First-principles data

C2GePb3 (P3m1) | rev-vdW-DF2 | electronic density of states near the Fermi level (within about 0.4 eV): 0.257 states/eV per atom
AuSSbSe (R3m), at p = 3 GPa | MACE-MPA-0 (machine-learned potential) | volume per atom: 27.6 Å3/atom